| Crystal | Functional | Remark | ΔEr (each adsorbed species calculated separately) [eV] |
|---|---|---|---|
| decomposition of surface-bound NHNH to 2 surface-bound NH fragments on the Mo(110) facet | RPBE//rev-vdW-DF2 | not checked against measurements | -2.42 |
| the reaction Ru(CH2CHCHCH2)* + O* → Ru(CH2CHCHCH)* + OH* on Ru(10-11) | rev-vdW-DF2 | this method puts whole depositions too far uphill | 0.22 |